Calculated properties

Compound & Space group & System & Method & Result & expt. \\
\hline
tetragonal CoSc$_2$ & I4/mcm, no. 140 & no spin & DFT-r2SCAN & volumetric mass density 4.46 g/cm3; electronic density of states at the Fermi level N(E$_F$) 1.107 per eV per atom & - \\
monoclinic aluminium niobate & - & - & DFT-r2SCAN & volumetric mass density 4.33 g/cm3; formation energy ΔE$_{cp}$ relative to the most competing phases -27 meV atom⁻¹; E$_{coh}$ 6.66 eV per atom & - \\
rhombohedral Co$_3$Ta & R$\bar{3}$m, no. 166 & - & DFT-PBEsol & volumetric mass density 12.86 g/cm3; formation energy ΔE$_{cp}$ relative to the most competing phases -82 meV atom⁻¹; electronic density of states at the Fermi level N(E$_F$) 0.83 per eV per atom & Co3Ta (α, Cu3Au type, Pm-3m): density 12.25 g/cm³ (X-ray density, metastable phase, X-ray diffraction) \\
antifluorite disodium sulfide & Fm$\bar{3}$m, no. 225 & - & r²SCAN+rVV10 & volumetric mass density 1.92 g/cm3; formation energy ΔE$_{cp}$ relative to the most competing phases -603 meV atom⁻¹; E$_{coh}$ 3.06 eV per atom & density 1.9 g/cm³, cohesive energy 2.94 eV per atom (heats of formation) \\
half-Heusler BiPtCe & - & - & DFT-r2SCAN & volumetric mass density 11.16 g/cm3; formation energy ΔE$_{cp}$ relative to the most competing phases -85 meV atom⁻¹; E$_{coh}$ 5.10 eV per atom & - \\
orthorhombic VCu$_3$Se$_2$S$_2$ & Cmm2, no. 35 & - & DFT-r2SCAN & volumetric mass density 4.68 g/cm3; formation energy ΔE$_{cp}$ relative to the most competing phases -1 meV atom⁻¹; E$_{coh}$ 4.06 eV per atom & - \\
MgSiF6 & R-3 & - & DFT-r2SCAN & volumetric mass density 3.08 g/cm3; formation energy ΔE$_{cp}$ relative to the most competing phases -60 meV atom⁻¹; E$_{coh}$ 5.07 eV per atom & - \\
trigonal ordered ZnTe$_{0.8}$S$_{0.2}$ & P3m1, no. 156 & - & r²SCAN+rVV10 & volumetric mass density 5.48 g/cm3; formation energy ΔE$_{cp}$ relative to the most competing phases 53 meV atom⁻¹; E$_{coh}$ 2.72 eV per atom & - \\
Sc2TeSe2 & Fddd & - & DFT-r2SCAN & volumetric mass density 4.72 g/cm3; formation energy ΔE$_{cp}$ relative to the most competing phases 15 meV atom⁻¹; E$_{coh}$ 4.86 eV per atom & - \\
tetragonal Au$_2$Y & I4/mmm, no. 139 & - & DFT-r2SCAN & volumetric mass density 12.81 g/cm3; formation energy ΔE$_{cp}$ relative to the most competing phases -68 meV atom⁻¹; E$_{coh}$ 4.56 eV per atom; electronic density of states at the Fermi level N(E$_F$) 0.35 per eV per atom & - \\
LaFeCo & Imma & - & DFT-r2SCAN & volumetric mass density 8.11 g/cm3; formation energy ΔE$_{cp}$ relative to the most competing phases 289 meV atom⁻¹; E$_{coh}$ 4.30 eV per atom; electronic density of states at the Fermi level N(E$_F$) 0.78 per eV per atom & - \\
triclinic Cu$_4$P$_3$Se$_4$ & P$\bar{1}$, no. 2 & - & DFT-r2SCAN & volumetric mass density 4.98 g/cm3; formation energy ΔE$_{cp}$ relative to the most competing phases 7 meV atom⁻¹; E$_{coh}$ 3.45 eV per atom & - \\